Sc2Se3 (#166) by PET-OMat-S+D3(BJ) (machine-learned potential) => minimum optical phonon frequency ω_min at the Γ point (imaginary modes negative) 66.24 cm-1
Sc4InAlN6 (#12) by DFT (r2SCAN) => minimum optical phonon frequency ω_min at the Γ point (imaginary modes negative) 135.3 cm-1, average high-frequency dielectric constant 8.137, direction-averaged n(0) 2.853
MgGeN2 (R-3m), +2% biaxial strain in the (0001) plane, other dimensions held by MACE-MPA-0+D3(BJ) (machine-learned potential) => minimum optical phonon frequency ω_min at the Γ point (imaginary modes negative) 181.0 cm-1
ordered Hf0.5Zr0.5NF (#115), [110] axis strained by +3%, remaining dimensions unchanged by DFT (PBEsol) => minimum optical phonon frequency ω_min at the Γ point (imaginary modes negative) 82.97 cm-1, average high-frequency dielectric constant 6.497
A15 Zr3Sn by DFT (PBEsol) => minimum optical phonon frequency ω_min at the Γ point (imaginary modes negative) 90.80 cm-1
Al2NP (#156), +2% (0001) biaxial strain by DFT (PBEsol) => minimum optical phonon frequency ω_min at the Γ point (imaginary modes negative) 144.8 cm-1
BaSi2 (#191), at 0.5 GPa by DFT (PBEsol) => minimum optical phonon frequency ω_min at the Γ point (imaginary modes negative) -80.66 cm-1
WN (#186), -1.2% (0001) biaxial strain by DFT (PBE) => minimum optical phonon frequency ω_min at the Γ point (imaginary modes negative) 81.26 cm-1
VNbC2 (#187) by SevenNet-l3i5 (machine-learned potential) => minimum optical phonon frequency ω_min at the Γ point (imaginary modes negative) 171.7 cm-1
Fe2GeO (#65) by MACE-MPA-0 (machine-learned potential) (remark: doubtful: it relaxed to a cell whose proportions differ from the given one's by over 8%) => minimum optical phonon frequency ω_min at the Γ point (imaginary modes negative) -84.28 cm-1
Mg3SSe2 (#119) by optB88-vdW => minimum optical phonon frequency ω_min at the Γ point (imaginary modes negative) 73.70 cm-1
LiAg2Pb (#225), lattice parameters set to LiAg2Sn values by DFT (PBE) => minimum optical phonon frequency ω_min at the Γ point (imaginary modes negative) 91.76 cm-1
CuPt-ordered GaP0.5As0.5 by PW91 => minimum optical phonon frequency ω_min at the Γ point (imaginary modes negative) 68.20 cm-1
PtIrAlAs (#31) by DFT (PBE) => minimum optical phonon frequency ω_min at the Γ point (imaginary modes negative) 66.90 cm-1
ordered Sn0.5Si0.5SSe (#10), lattice parameters set to SnGeS2Se2 values by PBE+D3(BJ) => minimum optical phonon frequency ω_min at the Γ point (imaginary modes negative) 91.56 cm-1
ScInAl2O6 (#146), -1% (11-20) biaxial strain by DFT (PBEsol) => minimum optical phonon frequency ω_min at the Γ point (imaginary modes negative) 168.2 cm-1
AgCuCl2 (#166) by PET-MAD-S 1.6 (machine-learned potential) => minimum optical phonon frequency ω_min at the Γ point (imaginary modes negative) 40.56 cm-1
ordered W0.5Mo0.5O3 (#38), uniaxial strain ε = +3% along [010] by DFT (PBE) => minimum optical phonon frequency ω_min at the Γ point (imaginary modes negative) 85.78 cm-1, average high-frequency dielectric constant 5.406, direction-averaged n(0) 2.325
ordered GaTe0.25Se0.25S0.5 (#156) by DFT (LDA) => minimum optical phonon frequency ω_min at the Γ point (imaginary modes negative) 16.28 cm-1
CaCN2 (#166), uniaxial strain ε = -1.2% along [11-20] by DFT (PBE) => minimum optical phonon frequency ω_min at the Γ point (imaginary modes negative) 236.7 cm-1, average high-frequency dielectric constant 3.359, direction-averaged n(0) 1.833
CoVN2 (#166) by MACE-MPA-0 (machine-learned potential) => minimum optical phonon frequency ω_min at the Γ point (imaginary modes negative) -188.8 cm-1
SrSi2 (P6/mmm) by DFT (r2SCAN) => minimum optical phonon frequency ω_min at the Γ point (imaginary modes negative) -66.19 cm-1
B4 MgO, +2.25% (0001) biaxial strain by DFT (PBE) => minimum optical phonon frequency ω_min at the Γ point (imaginary modes negative) 216.4 cm-1, average high-frequency dielectric constant 3.002, direction-averaged n(0) 1.732, birefringence (n_e − n_o) 0.043 [experimental value: unstrained MgO (Fm-3m): electronic permittivity 2.95 (table mostly at 300 K), refractive index 1.7 (approximate)]
Sc2CS (#160) by PET-MAD-S 1.6 (machine-learned potential) => minimum optical phonon frequency ω_min at the Γ point (imaginary modes negative) 63.79 cm-1
In5GaAs6 (P-4m2), at 1.5 GPa by DFT (r2SCAN) => minimum optical phonon frequency ω_min at the Γ point (imaginary modes negative) 40.29 cm-1
ordered In0.5GaAl0.5O3 (#146), +2.4% (0001) biaxial strain by DFT (PBEsol) => minimum optical phonon frequency ω_min at the Γ point (imaginary modes negative) 144.1 cm-1, average high-frequency dielectric constant 4.423, direction-averaged n(0) 2.103, birefringence (n_e − n_o) -0.047
PbSiC2 (P3m1) by DFT (PBE) => minimum optical phonon frequency ω_min at the Γ point (imaginary modes negative) 137.1 cm-1
cubic RbPbI3 (#221) by DFT (PBE) => minimum optical phonon frequency ω_min at the Γ point (imaginary modes negative) -29.66 cm-1
ScTlSe2 (#166), uniaxial strain ε = -1.2% along [0001] by DFT (PBE) => minimum optical phonon frequency ω_min at the Γ point (imaginary modes negative) 44.93 cm-1
TaNbAl6 (Cmmm) by MACE-MPA-0 (machine-learned potential) => minimum optical phonon frequency ω_min at the Γ point (imaginary modes negative) 128.0 cm-1
Li2PbSrH6 (#123) by PET-OMat-S (machine-learned potential) => minimum optical phonon frequency ω_min at the Γ point (imaginary modes negative) -206.4 cm-1
SrSnO3 (#221), lattice parameters set to SrTiO3 values by SCAN => minimum optical phonon frequency ω_min at the Γ point (imaginary modes negative) 148.7 cm-1